With DFT (PBEsol), we obtain for Hf2MgN in Cmcm a lowest zone-center optical phonon frequency (negative if imaginary) of 58.32 1/cm.
With r2SCAN+SOC, we obtain for SrMg₂Pd intermetallic in #160 a formation enthalpy of -0.35 eV/atom.